First-principles data

| compound | symmetry | case | theory | lattice constant a [Å] | lattice constant b [Å] | lattice constant c [Å] | density [g/cm³] | mean distance to the nearest neighbour [Å] | shortest distance from Si to its first shell of neighbours [Å] |
|---|---|---|---|---|---|---|---|---|---|
| Ge<sub>3</sub>SiO<sub>8</sub> | C2 | -0.8% (010) biaxial strain | DFT-PBE | 7.147 | 7.222 | 7.146 | 3.367 | 1.709 | 1.635 |
| W<sub>3</sub>GeSi<sub>5</sub> | Fmm2 | - | DFT-r2SCAN | 4.574 | 13.72 | 7.862 | 10.30 | 2.590 | 2.580 |